Calculated properties

Within GGA-PBE, InGaAl2P4 (P-42m) (-3.6% uniaxial strain along [001]) is found to have a strain energy E_s of 6.606 meV atom⁻¹ and a uniaxial stress σ (positive in tension) of -2.528 GPa.

Within GGA-PBEsol, InAl₂As₂Sb (Imm2) (+1.6% axial strain along [010] at fixed cross-section) is found to have a theoretical min. direct gap of 0.467 eV.